formula & symmetry & functional & reflectance (450 nm) [%] & reflectance (550 nm) [%] & reflectance (633 nm) [%] & reflectance (650 nm) [%] \\
\hline
ZrAu3Al2 & P63/mmc & DFT-r2SCAN & 49 & 53 & 56 & 56 \\
tetragonal strontium copper gallium silicide Sr$_{2}$Cu$_{4}$GaSi$_{3}$ & P-4m2 & DFT-r2SCAN & 35 & 56 & 64 & 67 \\
orthorhombic intermetallic Mg$_{6}$Pd$_{5}$Sn & Immm & DFT-r2SCAN & 59 & 67 & 71 & 71 \\
CaMgCu & P21/c & DFT-r2SCAN & 69 & 79 & 80 & 80 \\
cubic Laves phase LaIr$_{2}$ & - & DFT-r2SCAN & 55 & 59 & 71 & 72 \\
monoclinic zirconium ruthenium silicide Zr$_{2}$RuSi$_{2}$ & C2/m & DFT-r2SCAN & 49 & 49 & 49 & 49 \\
orthorhombic intermetallic LaAu$_{6}$Zn$_{6}$ & Immm & DFT-r2SCAN & 64 & 71 & 69 & 69 \\
monoclinic intermetallic LaPdAl$_{11}$ & C2/m & DFT-r2SCAN & 74 & 77 & 78 & 79 \\